First-principles data

At the PBEsol level, Ca₂N₂Zn [I4/mmm] (+2.4% biaxial strain in the (001) plane, other dimensions held) shows a mean electron effective mass of 1.30 m_e.

At the HSE06 level, GeO₈SiSn₂ [P2/m] shows a computed band gap of 3.5 eV.